vdW-DF-cx run on Mg2TaN2 in P-3m1 finished: volume = 12.5 Å³/atom
r2SCAN+rVV10 run on Pnma Co2Si(100) on Fm-3m CaTe(100) finished: shortest distance across = 2.53 Å, interface dipole = 0.803 eV
r2SCAN+rVV10 with HSE06 band edges run on P-3m1 MgCl2(0001) on an Imma MgB7(001) substrate finished: valence offset (film less substrate) = -3.96 eV, conduction offset (film less substrate) = 0.889 eV
r2SCAN+rVV10 run on film of P6_3mc ZnO(11-20) on I4_1/amd TiO2(101), coincidence cell 2 finished: work of separation = 0.848 J/m², shortest distance across = 1.94 Å, interface dipole = -0.0260 eV